Computed values

the gas-phase reaction WO2F2 → WOF2 + O was studied in r2SCAN-D4//PBE0-D3(BJ) (remark: not checked against measurements), where its bond dissociation enthalpy at 298 K equals 710.1 kJ/mol.
Within ωB97M(2)//PBE0-D3(BJ), the gas-phase reaction TeH(SH) → TeH + SH (remark: not checked against measurements; spin-orbit coupling is treated only roughly) is found to have a bond dissociation enthalpy at 298 K of 212.8 kJ/mol.
Within ωB97M(2)//PBE0-D3(BJ), the gas-phase reaction BCl3(NCMe) → BCl3 + MeCN (NCMe: acetonitrile) (remark: this method missed its lab check) is found to have a bond dissociation enthalpy at 298 K of 30.4 kJ/mol.
the gas-phase reaction GaMe2(OMe) → GaMe(OMe) + Me was studied in PBE0-D3(BJ) (remark: not checked against measurements), where its bond dissociation enthalpy at 298 K equals 303.8 kJ/mol and its reaction entropy at 298 K and 1 bar equals 157 J/(mol K).
the gas-phase reaction GeH2F2 → GeHF2 + H was studied in ωB97M(2)//PBE0-D3(BJ), where its bond dissociation enthalpy at 298 K equals 351.8 kJ/mol.
the gas-phase reaction Fe(dmamp)3 → Fe(dmamp)2 + dmamp (dmamp: 1-dimethylamino-2-methyl-2-propoxo) was studied in PBE0-D3(BJ) (remark: not checked against measurements; a ground state's spin is unsure), where its bond dissociation enthalpy at 298 K equals 243.7 kJ/mol and its reaction entropy at 298 K and 1 bar equals 228 J/(mol K).
the gas-phase reaction MoCl5(NH2) → MoCl5 + NH2 was studied in r2SCAN-D4//PBE0-D3(BJ) (remark: not checked against measurements), where its bond dissociation enthalpy at 298 K equals 160.5 kJ/mol.
Within ωB97M-V//PBE0-D3(BJ), the gas-phase reaction ReO3Me → ReO3 + Me is found to have a bond dissociation enthalpy at 298 K of 332.7 kJ/mol, a Gibbs energy of reaction at 298 K and 1 bar of 283 kJ/mol, a Gibbs energy of reaction at 500 K and 1 bar of 250 kJ/mol and a Gibbs energy of reaction at 700 K and 1 bar of 217 kJ/mol.
the gas-phase reaction Si(OMe)3(OAc) → Si(OMe)3 + OAc was studied in ωB97M(2)//PBE0-D3(BJ) (remark: not checked against measurements), where its bond dissociation enthalpy at 298 K equals 529.7 kJ/mol.
Within PBE0-D3(BJ), the gas-phase reaction Si(NMe2)2(OiPr)2 → Si(NMe2)(OiPr)2 + NMe2 (remark: not checked against measurements) is found to have a bond dissociation enthalpy at 298 K of 407.6 kJ/mol and a reaction entropy at 298 K and 1 bar of 212 J/(mol K).
the gas-phase reaction InMe2(NHiPr) → InMe2 + NHiPr was studied in r2SCAN-D4//PBE0-D3(BJ) (remark: not checked against measurements), where its bond dissociation enthalpy at 298 K equals 269.5 kJ/mol.
Within PBE0-D3(BJ), the gas-phase reaction BMe2(dmp) → BMe2 + dmp (dmp: 3-dimethylaminopropyl) (remark: not checked against measurements) is found to have a bond dissociation enthalpy at 298 K of 467.3 kJ/mol and a reaction entropy at 298 K and 1 bar of 250 J/(mol K).
Within ωB97M-V//PBE0-D3(BJ), the gas-phase reaction AlH → Al + H (remark: not checked against measurements) is found to have a bond dissociation enthalpy at 298 K of 306.5 kJ/mol, a Gibbs energy of reaction at 298 K and 1 bar of 279 kJ/mol, a Gibbs energy of reaction at 500 K and 1 bar of 260 kJ/mol and a Gibbs energy of reaction at 700 K and 1 bar of 240 kJ/mol.
the gas-phase reaction Cr(triaz)3 → Cr(triaz)2 + triaz (triaz: 1,3-diisopropyltriazenido) was studied in r2SCAN-D4//PBE0-D3(BJ) (remark: not checked against measurements), where its bond dissociation enthalpy at 298 K equals 291.2 kJ/mol.
Within r2SCAN-D4//PBE0-D3(BJ), the gas-phase reaction SbMe2(iBu) → SbMe2 + iBu is found to have a bond dissociation enthalpy at 298 K of 215.1 kJ/mol.
Within ωB97M(2)//PBE0-D3(BJ), the gas-phase reaction Sn(vinyl)Cl3 → SnCl3 + vinyl (remark: not checked against measurements) is found to have a bond dissociation enthalpy at 298 K of 318.2 kJ/mol.
Within ωB97M(2)//PBE0-D3(BJ), the gas-phase reaction TaCl3(NMe2)2 → TaCl3(NMe2) + NMe2 (remark: not checked against measurements) is found to have a bond dissociation enthalpy at 298 K of 309.5 kJ/mol.
Within r2SCAN-D4//PBE0-D3(BJ), the gas-phase reaction TaBr5 → TaBr4 + Br is found to have a bond dissociation enthalpy at 298 K of 284.0 kJ/mol.
the gas-phase reaction AuMe3(py) → AuMe3 + pyridine (py: pyridine) was studied in CCSD(T)//PBE0-D3(BJ), where its bond dissociation enthalpy at 298 K equals 125.8 kJ/mol.
the gas-phase reaction CaCl2 → CaCl + Cl was studied in CCSD(T)//PBE0-D3(BJ) (remark: not checked against measurements), where its bond dissociation enthalpy at 298 K equals 476.6 kJ/mol.
the gas-phase reaction Mo(MeCp)(CO)2(NO) → Mo(MeCp)(CO)(NO) + CO was studied in r2SCAN-D4//PBE0-D3(BJ) (remark: this method missed its lab check), where its bond dissociation enthalpy at 298 K equals 236.7 kJ/mol.
Within ωB97M-V//PBE0-D3(BJ), the gas-phase reaction BiMe2(tBu) → BiMe2 + tBu (remark: not checked against measurements) is found to have a bond dissociation enthalpy at 298 K of 179.7 kJ/mol, a Gibbs energy of reaction at 298 K and 1 bar of 122 kJ/mol, a Gibbs energy of reaction at 500 K and 1 bar of 83 kJ/mol and a Gibbs energy of reaction at 700 K and 1 bar of 44 kJ/mol.
the gas-phase reaction ScCp2I → ScCp2 + I was studied in ωB97M(2)//PBE0-D3(BJ) (remark: not checked against measurements), where its bond dissociation enthalpy at 298 K equals 364.0 kJ/mol.
Within ωB97M(2)//PBE0-D3(BJ), the gas-phase reaction BH3(OMe2) → BH3 + Me2O (remark: this method missed its lab check) is found to have a bond dissociation enthalpy at 298 K of 83.2 kJ/mol.
the gas-phase reaction BF3(OMe2) → BF3 + Me2O was studied in CCSD(T)//PBE0-D3(BJ), where its bond dissociation enthalpy at 298 K equals 60.6 kJ/mol.
Within PBE0-D3(BJ), the gas-phase reaction SiCl2(SMe2) → SiCl2 + Me2S (remark: not checked against measurements) is found to have a bond dissociation enthalpy at 298 K of 85.5 kJ/mol and a reaction entropy at 298 K and 1 bar of 154 J/(mol K).
the gas-phase reaction LaCp2F → LaCp2 + F was studied in ωB97M(2)//PBE0-D3(BJ) (remark: not checked against measurements), where its bond dissociation enthalpy at 298 K equals 644.5 kJ/mol.
the gas-phase reaction Co(C2Me2)(CO)2(NO) → Co(CO)2(NO) + butyne (C2Me2: 2-butyne, butyne: 2-butyne) was studied in ωB97M(2)//PBE0-D3(BJ) (remark: this method missed its lab check; the functionals disagree widely; far from the other functionals), where its bond dissociation enthalpy at 298 K equals 177.2 kJ/mol.
the gas-phase reaction Nb(NtBu)Et3 → Nb(NtBu)Et2 + Et was studied in ωB97M-V//PBE0-D3(BJ) (remark: not checked against measurements), where its bond dissociation enthalpy at 298 K equals 269.4 kJ/mol, its Gibbs energy of reaction at 298 K and 1 bar equals 216 kJ/mol, its Gibbs energy of reaction at 500 K and 1 bar equals 178 kJ/mol and its Gibbs energy of reaction at 700 K and 1 bar equals 139 kJ/mol.
Within r2SCAN-D4//PBE0-D3(BJ), the gas-phase reaction InMe3(C2H4) → InMe3 + C2H4 (remark: this method missed its lab check; a ligand is only loosely held) is found to have a bond dissociation enthalpy at 298 K of 28.8 kJ/mol.
the gas-phase reaction SiCpCl3 → SiCl3 + Cp was studied in ωB97M(2)//PBE0-D3(BJ) (remark: not checked against measurements), where its bond dissociation enthalpy at 298 K equals 326.2 kJ/mol.
Within ωB97M(2)//PBE0-D3(BJ), the gas-phase reaction Co(tBu-dad)2 → Co(tBu-dad) + tBu-dad (tBu-dad: 1,4-di-tert-butyl-1,4-diazabutadiene) (remark: not checked against measurements; a ground state's spin is unsure) is found to have a bond dissociation enthalpy at 298 K of 314.7 kJ/mol.